Simulation summary

Formula  Symmetry  System  expt.  Method  Remark  Result
orthorhombic HfGeO4 (hafnium germanate)  Cmmm, orthorhombic  -  -  LDA  -  lattice parameter a 6.455 Å; b-axis length 6.576 Å; lattice parameter c 3.023 Å; density ρ 8.157 g/cm^3; average distance from each atom to its closest neighbor 1.922 Å; mean bond length at the Ge site for 6-fold coordination 1.918 Å
phenacite-type trigermanium tetranitride  -  -  Ge3N4 (phase not stated): formation enthalpy -15.1 kcal/mol (298 K)  PBE  doubtful: it includes the strain energy of another functional's geometry  E_f 0.02 eV per atom
D023 ZrAl3  I4/mmm  (100) surface, 10.0 Å film  -  EAM (force field)  -  E_surf 1.03 J m⁻²
Pt3Au2Cu  -  (100) film, about 9 Å thick (on the ordered crystal's own axes)  -  PBEsol  doubtful  N(E) within ~0.2 eV of E_F 0.713 states/eV per atom
tetragonal NbWCr2N2  P4mm, tetragonal  -  -  MACE-MPA-0 (machine-learned potential)  -  cell volume per atom 11.0 Å3/atom
Ag2CuSn  P21/m  (100) surface, 9.8 Å film  -  PBE  -  calculated electronic band gap 0.00 eV
NaCl-type hafnium(IV) carbide  -  -  -  PBE  -  cell volume per atom 12.3 Å3/atom
InBiPBr  -  S substituting for Br in a sheet, biaxial strain ε_∥ = +2%, S doping level 11.1%  -  HSE06  doubtful: the k-mesh, or the interpolation on it, may be too coarse  cell spin magnetic moment 1 Bohr magnetons; maximum local spin moment 0.113 Bohr magnetons
Ta2Nb3N5  P-6m2  Mo substituting for Ta, 1 in 8  -  r2SCAN  -  substitutional energy 1.45 eV
orthorhombic V3Mn(0 1 0)  Cmmm, orthorhombic  d_slab = 8.5 Å  -  PBE  doubtful  N(E) within ~0.2 eV of E_F 1.268 states/eV per atom
kalsilite (KAlSiO4)  P63, hexagonal  Sb substituting for Si, sublattice concentration 1/6  -  PBE0  -  calculated HOMO-LUMO gap 2.678 eV; cell spin magnetic moment 1 Bohr magnetons; maximum local spin moment 0.187 Bohr magnetons
tetragonal SrEuSi4  I-4m2, tetragonal  -  -  r2SCAN  doubtful  N(E) within ~0.4 eV of E_F 0.844 states/eV per atom
rhombohedral GaP (gallium monophosphide)  R-3m, rhombohedral  (11-20) surface, d_slab = 7.8 Å  GaP (zinc-blende, F-43m): surface energy 1.9 J/m² ((110) face)  PET-OMAD-S (machine-learned potential)  -  E_surf 0.91 J m⁻²
zinc rhodate spinel  -  -  -  PBEsol  doubtful  E_f -1.01 eV per atom
monoclinic In5GaAs2P4  Pm, monoclinic  -  -  LDA  doubtful: the gap is so narrow that the bands may be inverted  hole effective mass m_h* harmonically averaged over directions 0.059 m₀
Cu2InScO4  P-3m1  -  -  SevenNet-l3i5 (machine-learned potential)  -  cell volume per atom 13.6 Å3/atom
NaReO4  I41/a  (001) surface, 8.7 Å film  -  optB88-vdW  -  electron affinity 4.79 eV
V2O5  Pmmn  (010) surface, 11.6 Å film  -  LDA  -  average distance from each atom to its closest neighbor 1.687 Å; film thickness (nucleus to nucleus) 10.10 Å; separation of the closest pair of atoms 1.587 Å
orthorhombic ordered W0.5Mo0.5O3  Pmn21, orthorhombic  2D slab, number of layers: 1  -  PBE  -  calculated electronic band gap 1.14 eV
monoclinic ordered Al0.25In0.75P0.5As0.25Sb0.25  Pm, monoclinic  -  -  r2SCAN  -  highest zone-center phonon frequency of the computed cell 368.7 cm^-1; alloy formation enthalpy from the Pm parent compounds In4P2AsSb and Al4P2AsSb 20.28 meV per atom
rhombohedral MgAl2S2Se2  R-3m, rhombohedral  Au substituting for Mg, 1 in every 4, with -2.4% equibiaxial strain parallel to (0001) in the ordered crystal's frame  -  PBE+D3(BJ)  -  substitutional energy 4.24 eV
trigonal Pt2Ge  P31m, trigonal  Al substituting for Ge (site 2 of 2), sublattice concentration 1/9  -  PBE  -  lattice parameter a 6.799 Å; lattice parameter c 3.557 Å; ⟨d⟩ from the doped site to its 9 NNs 2.592 Å; ΔV/V (per-atom volumes) -0.193 %
Cu3Au-type MnNi3(1 1 1)  -  d_slab = 6.2 Å  -  LDA  -  net magnetic moment μ 1.41 μ_B/atom
trigonal HgZn5S3Se3  P3m1, trigonal  As substituting for S (next to 3 Hg and 1 Zn), sublattice concentration 1/9  -  PBE  -  lattice parameter a 4.010 Å; lattice parameter c 19.90 Å; ⟨d⟩ from the doped site to its 4 NNs 2.521 Å; ΔV/V (per-atom volumes) 0.580 %
orthorhombic BaZn2As2(0 1 0)  Pnma, orthorhombic  d_slab = 6.3 Å  -  revPBE+D3(BJ)  doubtful: it includes the strain energy of another functional's geometry  E_surf 0.99 J m⁻²
hexagonal ordered Ta0.5Nb0.5C  P-6m2, hexagonal  neutral vacant C site (next to 3 Nb and 2 Ta), 32-atom host supercell, chemical potentials taken from the elemental phases  -  PBEsol  -  E_form 1.61 eV
SiO2  Pna21  (010) surface, 7.1 Å film  SiO2 (amorphous): ionisation energy 9.4 eV  HSE06@PBE  -  VBM depth below vacuum 9.38 eV
PbBr2  P-3m1  sheet, 3 layers  -  rev-vdW-DF2  -  VBM depth below vacuum 7.02 eV
tetragonal Y2BiO2  I4/mmm, tetragonal  neutral interstitial C atom, -0.75% biaxial strain in the (001) plane of the ordered structure, 25-atom supercell, referenced to the pure elements  -  MACE-MPA-0 (machine-learned potential)  -  E_form 2.86 eV
In3Ga2P3As2  Cm  -  -  GFN1-xTB (tight binding)  -  cell volume per atom 25.0 Å3/atom
monoclinic CsAg3S2(1 0 0)  C2/m, monoclinic  d_slab = 21.9 Å  -  LDA  -  calculated E_g (direct) 0.427 eV
monoclinic BiSb3Te6  Pm, monoclinic  2D slab, 2L  -  PET-MAD-S 1.6+D3(BJ) (machine-learned potential)  -  cleavage energy E_cl 0.36 J m⁻²